LiCo2GaS4 (space group I-42m) by SCAN+rVV10 => electron effective mass 1.87 electron masses
rhombohedral Ga2CaAs2O7 (space group R32) by r2SCAN => electron effective mass 1.52 electron masses
cubic AgKGeCl6 (space group F-43m) by PBEsol => electron effective mass 0.52 electron masses
CsZnTlF4 (space group I4mm) by AK13 => electron effective mass 0.90 electron masses
LiNbO3-type MgTiO3 (space group R3c) by HISS => electron effective mass 1.60 electron masses
orthorhombic BiMg2SrSb (space group Cmcm) by SCAN+rVV10 (remark: doubtful: the gap is so narrow that the bands may be inverted) => electron effective mass 0.31 electron masses
monoclinic PbSn2Ca3S6 (space group C2/m) by HSE06 (remark: doubtful: the gap is so narrow that the bands may be inverted) => electron effective mass 0.08 electron masses
cubic ZnPtTaLi (space group F-43m) by LDA => electron effective mass 0.31 electron masses